Calculated properties

lattice diffusion of Mo in fcc Ir was studied in DFT (PBEsol) (remark: the same calculation in r2SCAN missed its lab check), where its energy of substitutional Mo relative to the lowest-energy Mo configuration there equals 0.00 eV and its energy of the Mo–vacancy complex on Ir sites above the most stable Mo configuration there equals 1.84 eV.